Ni6PtB3 in P2_1/m by DFT-r2SCAN => nearest neighbours (Ni–B) 1.95 Å, nearest neighbours (Pt–B) 2.20 Å
Ga4Al3 in P63/m by DFT-r2SCAN => nearest neighbours (Ga–Al) 2.73 Å, nearest neighbours (Ga–Ga) 2.77 Å
InGe6Te8 in R-3 by r2SCAN+rVV10 => nearest neighbours (Ge–Te) 2.68 Å, nearest neighbours (In–Te) 2.98 Å
CaLa3Ru in Pmmm by DFT-r2SCAN => nearest neighbours (La–Ru) 2.82 Å, nearest neighbours (Ca–La) 3.98 Å
Tl5NbS4Cl2 in Amm2 by r2SCAN+rVV10 => nearest neighbours (Nb–S) 2.27 Å, nearest neighbours (Tl–S) 3.03 Å, nearest neighbours (Tl–Cl) 3.04 Å
Sn5Sb4Se in I4/mmm by r2SCAN+rVV10 => nearest neighbours (Sn–Se) 3.00 Å, nearest neighbours (Sn–Sb) 3.02 Å
TlLaOSe in C2/m by r2SCAN+rVV10 => nearest neighbours (La–O) 2.35 Å, nearest neighbours (Tl–Se) 3.06 Å
LaPdTl in P-62m by DFT-r2SCAN => nearest neighbours (Pd–Tl) 2.87 Å, nearest neighbours (La–Pd) 3.14 Å